unfunctionalized ZrN(100), ordered monolayer of the carboxylic acid C13H26O2 (R-COOH → RCOO* + ½ H2, R = dodecyl), coverage 3.18 molecules nm⁻², 1 per surface cell / optB88-vdW on rev-vdW-DF2 geometries (remark: not checked against measurements) / reaction energy per molecule relative to the uncoated surface and gas-phase molecules (negative = favorable) -4.35 eV
deposition of solid W by WOF4(g) + 3 H2(g) → W(s) + H2O(g) + 4 HF(g) / rev-vdW-DF2 (remark: this method missed its lab check, putting depositions too far uphill) / ZPE-uncorrected reaction energy (electronic energies only) 2.08 eV / ΔG_rxn (200 °C, each gas at 1 bar) 1.66 eV / ΔG_rxn (300 °C, each gas at 1 bar) 1.48 eV / ΔG_rxn (400 °C, each gas at 1 bar) 1.31 eV
Aurivillius-phase SrBi2Ta2O9 (Cmc21), substitutional erbium on the tantalum site (ErTa) / HSE06 / nearest-neighbor Er-O distance (charge state 0) 2.13 angstrom / displacement of Er from the lattice site in charge state 0 0.24 angstrom / nearest-neighbor Er-O distance (charge state -2) 2.13 angstrom / displacement of Er from the lattice site in charge state -2 0.11 angstrom
surface-fluorinated (-111)-oriented monoclinic HfO2 (fluorine areal density 18.3 nm⁻²), C atom (bonded to 2 C and F; one of 2 alike) of intact adsorbed hexafluorobutadiene, θ = 0.76 nm⁻² / r2SCAN on r2SCAN+rVV10 geometries (remark: the surface is metastable, as it has a lower form) / C Bader charge (ground state) 0.90 e / net Bader charge of the core-ionized carbon atom, core-hole charge included -0.51 e / number of electrons gained by the adsorbate on core-hole formation from Bader analysis, which overestimates the charge transfer 0.04 / max–min spread in initial-state C 1s chemical shifts among like atoms 0.20 eV
HfO2 (amorphous) contacted on both sides by Ti3AlC(001), Ti atom (bonded to 1 N at 2.01 Å, 1 O at 2.01 Å, 1 C at 2.08 Å and 2 Al at 2.89 to 3.11 Å; bonded to the added N; in the electrode's outer plane) at interstitial N (0.3 Å outside the electrode's outer plane) in a stack / r²SCAN (remark: one small model of the interface; the stack's own moments are left out) / Ti Bader charge (ground state) 1.46 e
gaseous SbEt2, name: diethylantimony / G0W0@ωB97X-D3(BJ)//ωB97X-D3(BJ) (remark: not checked against measurements) / E_B of occupied level 13 (numbered from the HOMO, degenerate levels grouped) 20.2 eV / E_B of occupied level 14 (numbered from the HOMO, degenerate levels grouped) 20.4 eV / E_B of occupied level 15 (numbered from the HOMO, degenerate levels grouped) 24.1 eV
freestanding (011)-oriented antipolar Pbca ZrO2 thin film with a thickness of 8 cation layers, 6 adsorbed H2O per face per 74 Å² surface unit cell, indices based on a 10.1 × 5.3 × 5.1 Å unit cell / one-shot HSE06 on r2SCAN+rVV10 orbitals and geometries (remark: not checked against measurements; some molecules are loosely bound and turn easily; sensitive to the arrangement of H; the k-mesh can miss a band edge) / bulk-referenced electron affinity (average of the two surfaces) 1.45 eV
breaking of Si-C in SiH-CH2 at a Si4(CH2)6 cage corner, with H on all other corners, by OH⁻ in water, as a cluster model of SiC, 3 added explicit waters, c(etchant) = 1 mol/L, direct no-adduct path instead of the lowest path located / LC-ωPBE-D3(BJ)/SMD//B3LYP-D4 (remark: this method missed its lab check) / overall free-energy barrier ΔG‡ (25 °C, largest climb from the reactants or any earlier minimum) 152.3 kJ mol⁻¹
Ga7AlAs8 (F-43m), W on Ga's site, an ordered alloy, on the 4a site with 4 As neighbours at a mean 2.46 Å / r2SCAN with HSE06 band edges / most positive stable charge 1 e / lowest stable defect charge state -1 e
hydroxylated bixbyite In2O3(111), with 3.4 bridging OH per nm², reaction O-InCl2* + H2O → O-InCl(OH)* + HCl (co-reactant's ligand exchange; following O-H* + InCl3 → O-InCl2* + HCl; the grafted In is bonded to one O and one OH of the surface), 1.78 nm² cell / HSE06-D3(BJ)//r2SCAN+rVV10 (remark: not checked against measurements) / precursor-state adsorption energy before reaction (negative = bound) -1.01 eV / reaction energy with both reactants and products at infinite separation 0.98 eV / reaction energy ΔE, separated reactants → adsorbed products (before desorption) 0.68 eV / desorption energy of the gaseous product 0.30 eV
Cu (Fm-3m), cleavage through a sheet of Bi on Cu sites in the (111) plane, 2.01 Bi per nm² or 1 per 9 primitive cells of the plane, neutral cell, cut between atomic planes 2.06 Å apart / r2SCAN+rVV10 on r2SCAN geometries (remark: not checked against measurements) / change in rigid work of separation per Bi atom relative to the pure crystal -1.85 eV / critical stress σ_c for rigid cleavage, estimated at the r²SCAN peak-stress opening 20.0 GPa / estimated change in peak cohesive stress (σ_max − σ_max,pure)/σ_max,pure at the r2SCAN peak-traction opening -16.9 %
Ta(NMe2)5 adsorbed on bare TiN(111), ending in Ti, intact molecule, surface coverage 0.68 nm^-2 / r2SCAN+rVV10 (remark: the slab's magnetism is unchecked; the slab's magnetism is probably much exaggerated; at best metastable, as a reacted form is lower in r2SCAN+rVV10) / total Bader charge summed over the adsorbate atoms, net of nuclear charge -0.34 e / Φ(with adsorbate) − Φ(without adsorbate) -1.43 eV / absolute net spin population of the adsorbate from Hirshfeld analysis 0.73 μ_B
rhombohedral LaAlO3 (R-3c), substitutional nitrogen on the oxygen site (NO), charge +3, C1 symmetry, further mode above the host's phonon bands: the highest of 3, largest on an O with 2 Al and 3 La as neighbours / r²SCAN / vibrational frequency in the harmonic approximation 862 cm-1
clean aluminum (111) surface, ordered monolayer of the alkyne C14H26 (R-C≡CH → RCC* + ½ H2, R = dodecyl), coverage 3.63 molecules nm⁻², 1 per surface cell / optB88-vdW on rev-vdW-DF2 geometries (remark: not checked against measurements; noisy by about 0.05 eV) / WF of the uncoated surface 4.23 eV
wurtzite GaN, substitutional tungsten on the gallium site (WGa), charge +2, spin 1/2, about Cs symmetry, nucleus: W with 4 N at 1.91 to 1.94 Å, part of the defect and with the most spin / HSE06 / Voronoi atomic spin population ρ 0.700 electrons / site-projected net spin of s character (PAW sphere) 0.053 electrons / PAW-sphere p spin population of the atom 0.001 electrons / d-projected spin magnetization within the atom's PAW sphere 0.672 electrons / f component of the site's PAW-sphere spin magnetisation -0.001 electrons
gas-phase oxidative addition Ru(CH3)Cp(CO) + CH4 → RuH(CH3)2Cp(CO) / PBE0-D3(BJ) on a saddle from the learned potential OrbMol-v2 (remark: not checked against measurements; DFT didn't confirm this saddle) / relative electronic energy of the singlet TS for step 1 of 2 (separated reactants taken as zero) -9.8 kJ mol⁻¹